DFT results

gaseous Mg(NEtMe)2, name: bis(ethylmethylamido)magnesium by ωB97M-V//ωB97X-D3(BJ) => N 2p contribution to the orbital from which the electron is removed in vertical ionisation 77 %, H 1s contribution to the orbital from which the electron is removed in vertical ionisation 19 %, RMS radius of the orbital vacated by vertical ionization 1.9 angstrom
gaseous Mg(EtCp)(NH2), name: amido(ethylcyclopentadienyl)magnesium by ωB97M-V//ωB97X-D3(BJ) => N 2p contribution to the orbital from which the electron is removed in vertical ionisation 62 %, C 2p contribution to the orbital from which the electron is removed in vertical ionisation 35 %, RMS radius of the orbital vacated by vertical ionization 2.3 angstrom